{"compound": "K2HgBr2Cl2", "space_group": "Pbam, No. 55", "method": "r2SCAN+rVV10", "absolute value of eQV_zz/h at the bromine nucleus [MHz]": 102, "highest Br NQR frequency [MHz]": 52.6, "zz component of the Cl electric-field-gradient tensor in its principal axis system [×10²¹ V/m²]": 11.0, "Cl quadrupolar asymmetry parameter ηQ": 0.06, "absolute value of eQV_zz/h at the chlorine nucleus [MHz]": 21.8, "highest Cl NQR frequency [MHz]": 10.9}
{"compound": "hafnium iridium antimonide Hf6IrSb2", "space_group": "P-62m, No. 189", "method": "r²SCAN", "product of resistivity and electron mean free path along the least favourable axis [×10⁻¹⁶ Ω m²]": 59.1}
{"compound": "ScFeC", "space_group": "Cmmm", "method": "r²SCAN", "average Sc Bader charge [e]": 1.58, "average Fe Bader charge [e]": 0.16, "average C Bader charge [e]": -1.74}
{"compound": "intermetallic Sc5HfRh4", "space_group": "P4/mmm, No. 123", "method": "r²SCAN", "bulk modulus B [GPa]": 125}
{"compound": "CrSbO4", "space_group": "I-4m2, No. 119", "method": "r2SCAN+U", "shear modulus of elasticity [GPa]": 79.6, "Young's modulus (Y) [GPa]": 206, "Poisson ratio (ν)": 0.29, "calculated density [g/cm3]": 5.45, "bulk modulus of elasticity [GPa]": 162, "universal anisotropy index A^U": 1.4}
{"compound": "intermetallic SrNi2Rh3", "space_group": "P6/mmm, No. 191", "method": "r²SCAN", "ΔEf [eV/atom]": -0.08}
{"compound": "intermetallic Ca2Ir2Cu", "space_group": "Immm, No. 71", "method": "r²SCAN", "λ_dip (reflectance) [nm]": 580, "dip reflectivity R_dip [%]": 41}
{"compound": "Ni6OF11", "space_group": "Amm2, No. 38", "method": "r2SCAN+U", "magnetisation μ0M [T]": 0.29}
{"compound": "C9H8N2S", "space_group": "P43, No. 78", "method": "r2SCAN+rVV10", "ab-plane effective electron mass [mₑ]": 21, "conduction-band effective mass along c [mₑ]": 3.1}
{"compound": "intermetallic Zr5Co4Ni", "space_group": "P4/mmm, No. 123", "method": "r²SCAN", "ΔEf [eV/atom]": -0.31}
{"compound": "intermetallic La8NiGa2", "space_group": "C2/m, No. 12", "method": "r²SCAN", "σ_abs/V for a small spherical nanoparticle in water at λ = 400–700 nm [μm²/μm³]": 14, "σ_abs/V for a small spherical nanoparticle in water at λ = 700–1350 nm [μm²/μm³]": 3.8}
{"compound": "V6PtSb", "space_group": "Pm-3", "method": "r²SCAN", "calculated density [g/cm3]": 8.98}
{"compound": "C12H11N3O5", "space_group": "P21, No. 4", "method": "r2SCAN+rVV10 shifted to the HSE06 gap", "photon energy hν at the 1 per micron onset of direct absorption [eV]": 3.22, "theoretical blueshift of the absorption onset from the bandgap [eV]": 0.13, "photon energy hν at the 10 per micron onset of direct absorption [eV]": 3.29, "α_direct at λ = 589 nm [per μm]": 0.00, "ideal PCE at 0.5 μm absorber thickness (direct transitions only) [%]": 2.4}
{"compound": "AcHTe", "space_group": "P-6m2, No. 187", "method": "r2SCAN+rVV10", "shortest Ac–H distance [Å]": 2.53, "shortest Ac–Te distance [Å]": 3.41}
{"compound": "intermetallic SrSn6Bi2", "space_group": "C2/m, No. 12", "method": "r2SCAN+rVV10", "Bi 6p electron count per atom (filled states)": 3.3, "Bi 6p-band center vs. EF (occupied states) [eV]": -2.54}
{"compound": "MnS5F", "space_group": "P1, No. 1", "method": "HSE", "theoretical direct gap Eg^dir [eV]": 0.54}